Simulation summary

initially bare Ir(100), after adsorbing 6.8 F per nm², reaction 1/2 F2(g) → F(surface), 1.18 nm² cell / r²SCAN+rVV10 (remark: this method missed its lab check) / mean reaction energy (from zero up to this coverage) -2.99 eV / mean reaction energy (from 3.4 per nm² up to this coverage) -2.91 eV
initially bare Au(111), after adsorbing 1.1 F per nm², reaction F(g) → F(surface), 0.87 nm² cell / RPBE//r²SCAN+rVV10 (remark: r2SCAN+rVV10 missed its lab check) / mean reaction energy (from zero up to this coverage) -2.34 eV
(2×1)-reconstructed Si(100) with one Br on every dimer atom after Br→F exchange of 0.8 per nm², reaction Br(surface) + 1/2 F2(g) → F(surface) + 1/2 Br2(g), 1.18 nm² cell / RPBE//r²SCAN+rVV10 (remark: r2SCAN+rVV10 missed its lab check on metals) / mean reaction energy (from zero up to this coverage) -2.60 eV
initially bare tetragonal SrTiO3(001), SrO-ended, after replacing 0.8 O per nm² by S, reaction O(surface) + H2S(g) → S(surface) + H2O(g), 1.21 nm² cell / r²SCAN+rVV10 (remark: not checked against measurements) / mean reaction energy (from zero up to this coverage) -1.36 eV
S-covered W(110) at a coverage of 4.7 S atoms/nm², starting from the clean surface, reaction H2S(g) → S(surface) + H2(g), 0.85 nm² cell / RPBE//r²SCAN+rVV10 (remark: r2SCAN+rVV10 missed its lab check) / mean reaction energy (from zero up to this coverage) -2.57 eV
β-Si$_{3}$N$_{4}$(10$\bar{1}$0) terminated by 4.5 NH$_{2}$ and 4.5 NH per nm², after substitution of 1.5 NH$_{2}$ per nm² by Cl, reaction NH2(surface) + HCl(g) → Cl(surface) + NH3(g), 1.32 nm² cell / RPBE//r²SCAN+rVV10 (remark: not checked against measurements) / mean reaction energy (from zero up to this coverage) -0.31 eV / mean reaction energy (from 0.8 per nm² up to this coverage) -0.25 eV
O-covered Rh(111) at a coverage of 16.1 O atoms/nm², starting from the clean surface, reaction O(g) → O(surface), 0.75 nm² cell / RPBE//r²SCAN+rVV10 (remark: r2SCAN+rVV10 missed its lab check; r2SCAN+rVV10's magnetism here may be an artefact) / mean reaction energy (from zero up to this coverage) -3.67 eV
initially bare α-quartz SiO2(0001), closed by siloxane bridges, after replacing 0.7 O per nm² by 2 Cl each, reaction O(surface) + Cl2(g) → 2 Cl(surface) + 1/2 O2(g), 1.44 nm² cell / rev-vdW-DF2//r²SCAN+rVV10 (remark: not checked against measurements; a rebuilt layer, which a real surface needn't reach) / mean reaction energy (from zero up to this coverage) 0.52 eV
4H-SiC(11$\bar{2}$0) with 3.7 Cl per nm² adsorbed onto the initially bare surface, reaction HCl(g) → Cl(surface) + 1/2 H2(g), 1.07 nm² cell / r²SCAN+rVV10 (remark: this method missed its lab check on metals) / mean reaction energy (from zero up to this coverage) -1.49 eV
initially bare Ru(10-10), after adsorbing 17.4 Br per nm², reaction 1/2 Br2(g) → Br(surface), 0.92 nm² cell / RPBE//r²SCAN+rVV10 (remark: r2SCAN+rVV10 missed its lab check; a lower structure may exist; a rebuilt layer, which a real surface needn't reach; its electronic state is in doubt; r2SCAN+rVV10's magnetism here may be an artefact) / mean reaction energy (from zero up to this coverage) -0.69 eV / mean reaction energy (from 13.1 per nm² up to this coverage) 0.14 eV
O adsorbed on clean InP(110), coverage 4.1 nm⁻², reaction O(g) → O(surface), 1.47 nm² cell / RPBE//r²SCAN+rVV10 (remark: r2SCAN+rVV10 missed its lab check on metals; a rebuilt layer, which a real surface needn't reach) / mean reaction energy (from zero up to this coverage) -5.47 eV
Br-covered Ag(111) at a coverage of 1.2 Br atoms/nm², starting from the clean surface, reaction 1/2 Br2(g) → Br(surface), 0.86 nm² cell / RPBE//r²SCAN+rVV10 (remark: r2SCAN+rVV10 missed its lab check) / mean reaction energy (from zero up to this coverage) -1.08 eV
partially F-exchanged GaN(10$\bar{1}$0) (1.0 NH$_{2}$ per nm² replaced by F), originally with one NH$_{2}$ on each top Ga and one H on each top N, reaction NH2(surface) + HF(g) → F(surface) + NH3(g), 0.99 nm² cell / RPBE//r²SCAN+rVV10 (remark: not checked against measurements) / mean reaction energy (from zero up to this coverage) -1.09 eV
initially bare diamond(100), with symmetric dimers (2×1), after adsorbing 19.8 Cl per nm², reaction 1/2 Cl2(g) → Cl(surface), 1.01 nm² cell / rev-vdW-DF2//r²SCAN+rVV10 (remark: r2SCAN+rVV10 missed its lab check on metals; a rebuilt layer, which a real surface needn't reach; r2SCAN+rVV10's magnetism here may be an artefact) / mean reaction energy (from zero up to this coverage) -0.67 eV / mean reaction energy (from 15.8 per nm² up to this coverage) 0.29 eV
Ge(110):H (one H per top Ge atom) after 0.7 nm⁻² of the H is displaced by Br, reaction H(surface) + HBr(g) → Br(surface) + H2(g), 1.36 nm² cell / rev-vdW-DF2//r²SCAN+rVV10 (remark: r2SCAN+rVV10 missed its lab check on metals) / mean reaction energy (from zero up to this coverage) -0.93 eV
initially bare Al(100), after adsorbing 12.6 Br per nm², reaction Br(g) → Br(surface), 1.27 nm² cell / rev-vdW-DF2//r²SCAN+rVV10 (remark: r2SCAN+rVV10 missed its lab check; a rebuilt layer, which a real surface needn't reach) / mean reaction energy (from zero up to this coverage) -3.02 eV
O adsorbed on clean GaAs(110), coverage 13.3 nm⁻², reaction O(g) → O(surface), 1.35 nm² cell / HSE06//r²SCAN+rVV10 (remark: r2SCAN+rVV10 missed its lab check on metals; a rebuilt layer, which a real surface needn't reach) / mean reaction energy (from zero up to this coverage) -5.07 eV
fluorinated anatase TiO2(101), with 5.2 terminal F and 5.2 bridging F per nm², after replacing 3.4 O per nm² by 2 F each, reaction O(surface) + F2(g) → 2 F(surface) + 1/2 O2(g), 1.16 nm² cell / r²SCAN+rVV10 (remark: not checked against measurements; a rebuilt layer, which a real surface needn't reach) / mean reaction energy (from zero up to this coverage) -3.95 eV
HF/hydroxylated m-ZrO$_{2}$(001), θ(HF) = 3.7 nm⁻², bridging OH before adsorption 7.5 nm⁻², reaction HF(g) → HF(surface, split or whole), 1.07 nm² cell / RPA@PBEsol//r²SCAN+rVV10 (remark: not checked against measurements) / mean reaction energy (from zero up to this coverage) -1.31 eV
pristine rutile SnO$_{2}$(110) after adsorption of 1.6 HF/nm², reaction HF(g) → HF(surface, split or whole), 1.29 nm² cell / HSE06//r²SCAN+rVV10 (remark: not checked against measurements; sensitive to the slab's thickness) / mean reaction energy (from zero up to this coverage) -2.03 eV / mean reaction energy (from 0.8 per nm² up to this coverage) -2.06 eV
initially bare Mo(100), after adsorbing 10.1 H per nm², reaction H(g) → H(surface), 0.79 nm² cell / r²SCAN+rVV10 (remark: this method missed its lab check; r2SCAN+rVV10's magnetism here may be an artefact) / mean reaction energy (from zero up to this coverage) -3.04 eV
initially clean α-Al$_{2}$O$_{3}$(1$\bar{1}$02) surface with 4.1 O atoms per nm² each replaced by 2 Cl, reaction O(surface) + 2 HCl(g) → 2 Cl(surface) + H2O(g), 1.22 nm² cell / (RPA+rSE)@PBEsol//r²SCAN+rVV10 (remark: not checked against measurements; a rebuilt layer, which a real surface needn't reach) / mean reaction energy (from zero up to this coverage) -1.00 eV
pristine rutile GeO$_{2}$(110) after adsorption of 1.9 HCl/nm², reaction HCl(g) → HCl(surface, split or whole), 1.07 nm² cell / RPBE//r²SCAN+rVV10 (remark: not checked against measurements; sensitive to the slab's thickness) / mean reaction energy (from zero up to this coverage) -0.92 eV / mean reaction energy (from 0.9 per nm² up to this coverage) -0.91 eV
initially bare Ta(110), after adsorbing 3.3 O per nm², reaction O(g) → O(surface), 0.92 nm² cell / rev-vdW-DF2//r²SCAN+rVV10 (remark: r2SCAN+rVV10 missed its lab check) / mean reaction energy (from zero up to this coverage) -8.20 eV